Calculated properties

VNbCl6 in P2/m, no. 10 by r²SCAN+U+rVV10 → heat of formation -1.53 eV atom⁻¹
Mn2GeI6 in P-31m, no. 162 by r²SCAN+U+rVV10 → net magnetization 0.00 μB/atom
HfTiRu2 in Fm-3m by DFT-r2SCAN → calculated density 11.35 g/cc, signed distance to the hull of all other phases (positive above) 35 meV per atom, atomization energy per atom 6.73 eV atom⁻¹, density of states at the Fermi level 0.16 per eV per atom
InSbS4 in P2/m, no. 10 by AFQMC on cohesion (with the RPA's size correction) → cohesive energy from auxiliary-field quantum Monte Carlo 3.27 eV atom⁻¹, correlation share of E_coh 58.6 %
SrZn2N2 in P-3m1 by G0W0@r²SCAN, before the exciton → calculated G0W0 band gap without excitonic effects 1.65 eV
MnMoAs2 (0 1 1) in Pmn21, no. 31 by DFT-r2SCAN → γ_surf 1.12 J m-2
NiV2S4 in C2/m by DFT-r2SCAN → calculated band-gap energy 0.00 eV
Cs3CO3F in R-3c, no. 167 by r²SCAN+rVV10 → heat of formation -2.17 eV atom⁻¹